{"compound": "Rh3Al4", "space_group": "R-3m", "system": "(0001) surface, 13.4 Å film", "method": "r²SCAN+D3(BJ)-ATM", "electronic density of states near the Fermi level (within about 0.2 eV) [states/eV per atom]": 0.448}
{"compound": "TaNi4Ga", "space_group": "C2/m", "system": "(100) surface, 8.5 Å film", "method": "optB88-vdW", "electronic density of states near the Fermi level (within about 0.2 eV) [states/eV per atom]": 0.666}
{"compound": "CrTa5(010) surface", "space_group": "No. 65", "system": "13.6 Å film", "method": "r²SCAN+rVV10", "electronic density of states near the Fermi level (within about 0.2 eV) [states/eV per atom]": 1.183}
{"compound": "Mg2LaAs2", "system": "(10-11) film, about 10 Å thick (on the ordered crystal's own axes), with P for the outermost As", "method": "r²SCAN-L", "electronic density of states near the Fermi level (within about 0.2 eV) [states/eV per atom]": 0.480}
{"compound": "NbCo2Cu", "space_group": "Fm-3m", "method": "vdW-DF2", "electronic density of states near the Fermi level (within about 0.2 eV) [states/eV per atom]": 0.397, "mean Fermi speed [10⁵ m/s]": 3.426}
{"compound": "Al2ZnY8(010) surface", "space_group": "No. 12", "system": "7.6 Å film", "method": "PBEsol", "electronic density of states near the Fermi level (within about 0.2 eV) [states/eV per atom]": 1.319}
{"compound": "ZnPd2Mg6(11-20) surface", "space_group": "No. 164", "system": "9.2 Å film", "method": "r²SCAN", "remark": "doubtful", "electronic density of states near the Fermi level (within about 0.2 eV) [states/eV per atom]": 0.355}
{"compound": "Ta5Pt", "space_group": "C2/m", "system": "(100) surface, 9.6 Å film", "method": "HISS", "remark": "doubtful: the cells may differ in a second way, such as a distortion that only some of them made, so their differences needn't come from the stated change", "electronic density of states near the Fermi level (within about 0.2 eV) [states/eV per atom]": 0.724}
{"compound": "BiInAu2Ba(100) surface", "space_group": "No. 119", "system": "4.7 Å film", "method": "r²SCAN+D3(BJ)-ATM+SOC", "remark": "doubtful", "electronic density of states near the Fermi level (within about 0.2 eV) [states/eV per atom]": 0.663}
{"compound": "PdPt2Ge4(10-11) surface", "space_group": "No. 166", "system": "10.2 Å film", "method": "r²SCAN+SOC", "electronic density of states near the Fermi level (within about 0.2 eV) [states/eV per atom]": 0.405}
{"compound": "PdYAs2", "space_group": "No. 129", "method": "r²SCAN", "electronic density of states near the Fermi level (within about 0.2 eV) [states/eV per atom]": 0.700}
{"compound": "PdLaSb2(100) surface", "space_group": "No. 129", "system": "4.5 Å film", "method": "PBEsol", "electronic density of states near the Fermi level (within about 0.2 eV) [states/eV per atom]": 0.551}